HfZr2CTe [Pnma, #62]; DFT-r2SCAN (remark: with most of the surface rearranged); elongation ratio of the Wulff shape: 1.13; degree of flatness of the equilibrium particle shape: 1.07; dominant facet family's share of the equilibrium crystal shape (ECS) area: 19 %; weighted surface energy of the Wulff shape: 1.47 J m⁻²; E_f of a 5 nm nanoparticle: -0.504 eV atom⁻¹; equilibrium morphology sphericity: 0.96
NaSc5Ir4Ag2 [P4/nmm]; DFT-r2SCAN; elongation ratio of the Wulff shape: 1; degree of flatness of the equilibrium particle shape: 4.82; dominant facet family's share of the equilibrium crystal shape (ECS) area: 71 %; weighted surface energy of the Wulff shape: 0.65 J m⁻²; E_f of a 5 nm nanoparticle: -0.654 eV atom⁻¹; equilibrium morphology sphericity: 0.61
Ni4Cu20Be22PbSn [Amm2, #38]; DFT-r2SCAN; elongation ratio of the Wulff shape: 1.01; degree of flatness of the equilibrium particle shape: 7.56; dominant facet family's share of the equilibrium crystal shape (ECS) area: 79 %; weighted surface energy of the Wulff shape: 0.56 J m⁻²; E_f of a 5 nm nanoparticle: -0.044 eV atom⁻¹
La5Os2Si2Sb2O3Br [Amm2]; r2SCAN+rVV10; elongation ratio of the Wulff shape: 1.05; degree of flatness of the equilibrium particle shape: 4.73; dominant facet family's share of the equilibrium crystal shape (ECS) area: 72 %; weighted surface energy of the Wulff shape: 0.60 J m⁻²; E_f of a 5 nm nanoparticle: -1.929 eV atom⁻¹; equilibrium morphology sphericity: 0.62